DFT results

crystal  space group  system  theory  result
Zn16O15S  Cm, #8  -  B3LYP  magnetization M 0.00 μB/atom
Y3Ge2  P4/mbm  (110) surface  r2SCAN meta-GGA  electron work function 2.81 eV
K4HgAs2  R-3m  (10-17) surface  r²SCAN+rVV10  γ_surf 0.32 J m-2
C1b MnAuSn  -  (310) surface  r2SCAN meta-GGA  γ_surf 1.10 J m-2
LuFe4Ge2  Pnnm, #58  spin polarization neglected  r2SCAN meta-GGA  V/N 13.3 Å3/atom
MgCd7Te8  F-43m, #216  Sb_Cd  the study of a defect in HSE06 (in r²SCAN+rVV10's lattice)  donor level below the CBM (HSE06) 0.34 eV; HSE06 energy separation between the deepest defect level and the nearest band edge 0.34 eV
Ti7SnO16  P1, #1  (001) surface  r2SCAN meta-GGA  γ_surf 1.12 J m-2
BiIr2O6  P-31m, #162  V_O^{0}  r2SCAN meta-GGA  net moment change per monovacancy (ΔM_vac) 0.00 Bohr magnetons